germanium oxide (GeO2) (space group C2/m, no. 12), (001) surface plane, 19.6 Å thick layer
functional: DFT (r2SCAN)
remark: doubtful: the cell isn't fully relaxed
electron affinity: 5.5 eV

ordered ZrSb0.5P0.5 (space group P63/mmc, no. 194)
functional: vdW-DF-cx
remark: doubtful: it includes the strain energy of another functional's geometry
formation energy: -1.2 eV/atom